## Co5(PO4)3 [P1]
r²SCAN results
volume: 13.8 Å³ per atom